DFT results

r2SCAN run on Ca3Ir2Zn3 (Pnma, No. 62) finished: mean net atomic charge of Ca from Bader analysis = 1.36 e, mean net atomic charge of Ir from Bader analysis = -1.73 e, mean net atomic charge of Zn from Bader analysis = -0.21 e
r2SCAN+rVV10 run on C16H16N2O4Zn (P2/c, No. 13) finished: mean net atomic charge of N from Bader analysis = -1.35 e, mean net atomic charge of H from Bader analysis = 0.07 e, mean net atomic charge of Zn from Bader analysis = 1.31 e, mean net atomic charge of C from Bader analysis = 0.33 e, mean net atomic charge of O from Bader analysis = -1.28 e